Calculated properties

crystal & space group & functional & volume [Å³ per atom] \\
\hline
Ag6Cu & Immm & r²SCAN & 16.5 \\
La$_{6}$Al$_{7}$ & R$\bar{3}$m & GGA-PBEsol & 24.3 \\
Mg$_{2}$PtAg$_{3}$O$_{6}$ & C2/m & r²SCAN & 12.5 \\
Cu$_{3}$AgTiTe$_{4}$ & I222 & r²SCAN & 25.0 \\